ordered LiMg0.5Zn0.5 (Fm-3m) by vdW-DF-cx => C44 45.78 GPa, isotropic Poisson ratio (VRH) 0.255